Simulation summary

r2SCAN+rVV10 run on wurtzite AlN co-doped with Mg (16.7% of cation sites) and Ta (8.33% of cation sites), (0001) film, in-plane biaxial strain -2%, a single quasi-random Al36Mg8Ta4N48 configuration finished: mean in-plane Born effective charge of N (plane normal to c) = -2.55 e, average cc component of the Born effective charge tensor of N = -2.71 e
r2SCAN+rVV10 run on wurtzite AlN with Mg on 12.5% of the cation sites and Hf on 12.5% of the cation sites, with the dopants filling whole columns along c, stress-free, Al36Mg6Hf6N48 cell finished: mean in-plane Born effective charge of N (plane normal to c) = -2.61 e, average cc component of the Born effective charge tensor of N = -2.81 e
r2SCAN+rVV10 run on wurtzite GaN co-doped with Zn (25% of cation sites) and Si (25% of cation sites), unstressed, disorder represented by a single Ga24Zn12Si12N48 quasirandom cell finished: mean in-plane Born effective charge of N (plane normal to c) = -2.61 e, average cc component of the Born effective charge tensor of N = -2.72 e
r2SCAN+rVV10 run on wurtzite AlN co-doped with Ga (4.17% of cation sites) and Y (4.17% of cation sites), unstressed, disorder represented by a single Al44Ga2Y2N48 quasirandom cell finished: mean in-plane Born effective charge of N (plane normal to c) = -2.57 e, average cc component of the Born effective charge tensor of N = -2.72 e
r2SCAN+rVV10 run on wurtzite GaN co-doped with Ca (25% of cation sites) and Ge (25% of cation sites), unstressed, disorder represented by a single Ga24Ca12Ge12N48 quasirandom cell finished: mean in-plane Born effective charge of N (plane normal to c) = -2.69 e, average cc component of the Born effective charge tensor of N = -2.76 e
r2SCAN+rVV10 run on wurtzite AlN co-doped with Sr (8.33% of cation sites) and Sn (8.33% of cation sites), unstressed, disorder represented by a single Al40Sr4Sn4N48 quasirandom cell finished: mean in-plane Born effective charge of N (plane normal to c) = -2.60 e, average cc component of the Born effective charge tensor of N = -2.74 e
r2SCAN+rVV10 run on wurtzite AlN co-doped with Mg (33.3% of cation sites) and Ta (16.7% of cation sites), unstressed, disorder represented by a single Al24Mg16Ta8N48 quasirandom cell finished: mean in-plane Born effective charge of N (plane normal to c) = -2.58 e, average cc component of the Born effective charge tensor of N = -2.83 e
r2SCAN+rVV10 run on B-doped wurtzite Al0.67Sc0.33N with B on 8.33% of cation sites, (0001) film, in-plane biaxial strain 0%, a single quasi-random Al28Sc16B4N48 configuration finished: mean in-plane Born effective charge of N (plane normal to c) = -2.78 e, average cc component of the Born effective charge tensor of N = -2.94 e
r2SCAN+rVV10 run on wurtzite Al0.75Sc0.25N with substitutional Si (2.08% of cations) and substitutional C (2.08% of anions), unstressed, disorder represented by a single Al35Sc12SiCN47 quasirandom cell finished: mean in-plane Born effective charge of N (plane normal to c) = -2.72 e, average cc component of the Born effective charge tensor of N = -2.88 e, mean in-plane Born effective charge of C (plane normal to c) = -2.54 e, average cc component of the Born effective charge tensor of C = -3.02 e
r2SCAN+rVV10 run on wurtzite Al0.75Sc0.25N with La on 16.7% of the cation sites, (0001) film at +3% biaxial strain, one quasi-random Al28Sc12La8N48 cell finished: mean in-plane Born effective charge of N (plane normal to c) = -2.96 e, average cc component of the Born effective charge tensor of N = -3.12 e
r2SCAN+rVV10 run on wurtzite AlN with Mg on 8.33% of the cation sites and Si on 8.33% of the cation sites, (0001) film at -3% biaxial strain, one quasi-random Al40Mg4Si4N48 cell finished: mean in-plane Born effective charge of N (plane normal to c) = -2.52 e, average cc component of the Born effective charge tensor of N = -2.65 e
r2SCAN+rVV10 run on wurtzite Al0.75Sc0.25N with Mg on 6.25% of the cation sites and compensating vacancies on 2.08% of the N sites, unstressed, disorder represented by a single Al33Sc12Mg3N47 quasirandom cell finished: mean in-plane Born effective charge of N (plane normal to c) = -2.70 e, average cc component of the Born effective charge tensor of N = -2.86 e
r2SCAN+rVV10 run on wurtzite AlN co-doped with Zn (16.7% of cation sites) and Zr (16.7% of cation sites), (0001) film, in-plane biaxial strain +3%, a single quasi-random Al32Zn8Zr8N48 configuration finished: mean in-plane Born effective charge of N (plane normal to c) = -2.73 e, average cc component of the Born effective charge tensor of N = -2.98 e
r2SCAN+rVV10 run on wurtzite AlN with Mg on 25% of the cation sites and Ti on 25% of the cation sites, stress-free, one quasi-random Al24Mg12Ti12N48 cell finished: mean in-plane Born effective charge of N (plane normal to c) = -2.69 e, average cc component of the Born effective charge tensor of N = -2.85 e
r2SCAN+rVV10 run on wurtzite AlN co-doped with Be (16.7% of cation sites) and Ge (16.7% of cation sites), unstressed, disorder represented by a single Al32Be8Ge8N48 quasirandom cell finished: mean in-plane Born effective charge of N (plane normal to c) = -2.51 e, average cc component of the Born effective charge tensor of N = -2.66 e
r2SCAN+rVV10 run on wurtzite GaN co-doped with Ca (12.5% of cation sites) and Hf (12.5% of cation sites), unstressed, disorder represented by a single Ga36Ca6Hf6N48 quasirandom cell finished: mean in-plane Born effective charge of N (plane normal to c) = -2.73 e, average cc component of the Born effective charge tensor of N = -2.87 e
r2SCAN+rVV10 run on wurtzite GaN with Ca on 16.7% of the cation sites and Ti on 16.7% of the cation sites, (0001) film at -2% biaxial strain, one quasi-random Ga32Ca8Ti8N48 cell finished: mean in-plane Born effective charge of N (plane normal to c) = -2.78 e, average cc component of the Born effective charge tensor of N = -2.90 e
r2SCAN+rVV10 run on Y-doped wurtzite Al0.67Sc0.33N with Y on 8.33% of cation sites, unstressed, disorder represented by a single Al28Sc16Y4N48 quasirandom cell finished: mean in-plane Born effective charge of N (plane normal to c) = -2.83 e, average cc component of the Born effective charge tensor of N = -2.97 e
r2SCAN+rVV10 run on B-doped wurtzite Al0.75Sc0.25N with B on 8.33% of cation sites, (0001) film, in-plane biaxial strain 0%, a single quasi-random Al32Sc12B4N48 configuration finished: mean in-plane Born effective charge of N (plane normal to c) = -2.69 e, average cc component of the Born effective charge tensor of N = -2.87 e
r2SCAN+rVV10 run on wurtzite Al0.75Sc0.25N with Hf on 8.33% of the cation sites and C on 8.33% of the anion sites, stress-free, one quasi-random Al32Sc12Hf4C4N44 cell finished: mean in-plane Born effective charge of N (plane normal to c) = -2.81 e, average cc component of the Born effective charge tensor of N = -2.99 e, mean in-plane Born effective charge of C (plane normal to c) = -2.68 e, average cc component of the Born effective charge tensor of C = -3.74 e
r2SCAN+rVV10 run on wurtzite GaN co-doped with Zn (8.33% of cation sites) and Sn (8.33% of cation sites), unstressed, disorder represented by a single Ga40Zn4Sn4N48 quasirandom cell finished: mean in-plane Born effective charge of N (plane normal to c) = -2.65 e, average cc component of the Born effective charge tensor of N = -2.79 e
r2SCAN+rVV10 run on wurtzite AlN with Mg on 4.17% of the cation sites and V on 2.08% of the cation sites, stress-free, one quasi-random Al45Mg2VN48 cell finished: mean in-plane Born effective charge of N (plane normal to c) = -2.53 e, average cc component of the Born effective charge tensor of N = -2.70 e
r2SCAN+rVV10 run on wurtzite AlN co-doped with Ga (12.5% of cation sites) and Y (12.5% of cation sites), unstressed, disorder represented by a single Al36Ga6Y6N48 quasirandom cell finished: mean in-plane Born effective charge of N (plane normal to c) = -2.66 e, average cc component of the Born effective charge tensor of N = -2.79 e
r2SCAN+rVV10 run on wurtzite Al0.67Sc0.33N with Zn on 18.8% of the cation sites and compensating vacancies on 6.25% of the N sites, unstressed, disorder represented by a single Al23Sc16Zn9N45 quasirandom cell finished: mean in-plane Born effective charge of N (plane normal to c) = -2.73 e, average cc component of the Born effective charge tensor of N = -2.91 e